## ferroelectric orthorhombic HfO₂, pair made of a H interstitial and an O interstitial, charge 0, spin 1/2, about C1 symmetry, nucleus: O with 1 O at 2.05 Å and 3 Hf at 2.09 to 2.22 Å, 2.05 Å from the atom with the most spin
HSE06 results
remark: this charge is never the stable one; the electron may be partly the host's own
isotropic ¹⁷O hyperfine coupling a: -65.0 MHz
axial ¹⁷O hyperfine coupling b (A∥ = a + 2b): -69.0 MHz
quadrupole coupling eQVzz/h of ¹⁷O: -5.53 MHz
field-gradient asymmetry η: 0.13
net spin on the atom (in its Voronoi cell): 0.417 electrons
net s spin on the atom (in its PAW sphere): 0.011 electrons

## α-quartz SiO₂, pair made of F at the O position and P at the Si position, charge -1, spin 1/2, about C1 symmetry, nucleus: O with 1 Si at 1.61 Å and 1 P at 1.62 Å, 1.62 Å from the atom with the most spin
HSE06 results
remark: this charge is never the stable one
isotropic ¹⁷O hyperfine coupling a: -4.73 MHz
axial ¹⁷O hyperfine coupling b (A∥ = a + 2b): -3.69 MHz
quadrupole coupling eQVzz/h of ¹⁷O: -7.35 MHz
field-gradient asymmetry η: 0.37
net spin on the atom (in its Voronoi cell): 0.026 electrons
net s spin on the atom (in its PAW sphere): 0.001 electrons